substitutional Si on an Hf site with added H near the amorphous HfO$_2$/amorphous InGaZnO$_4$ interface, depth in a-HfO$_2$ = 2.6 Å, relative to interface 1 / r2SCAN meta-GGA (remark: one site in one model; its depth differs with its charge; not checked against measurements) / E$_b$(H) referenced to H interstitial 5.6 Å inside a-HfO$_2$, bound > 0, E$_F$ = E$_C$ of a-InGaZnO$_4$: 0.77 eV